| formula | system | theory | remark | ⁶⁷Zn quadrupolar coupling constant C_Q [MHz] | EFG asymmetry parameter η |
|---|---|---|---|---|---|
| amorphous InGaZnO4 of low density (4.75 g/cm³) | Zn atom (bonded to 4 O; 3.40 Å from the defect) at interstitial H (charge +1; as a hydroxyl; nearest metals Ga at 2.4 Å, In at 2.6 Å, Zn at 2.8 Å, Ga at 3.2 Å and Zn at 3.3 Å) | r²SCAN | such values missed their lab check; a learned potential made the glass | 13.5 | 0.66 |